formula & space group & case & theory & Bader charge of the Bi atom (defect charge +1) [e] & Bader charge of the Bi atom (defect charge -1) [e] \\
\hline
ordered Hf$_{0.5}$Zr$_{0.5}$O$_{2}$ & P2$_{1}$ & Bi-for-Hf substitution, chemically ordered alloy & r²SCAN & 2.63 & 2.05 \\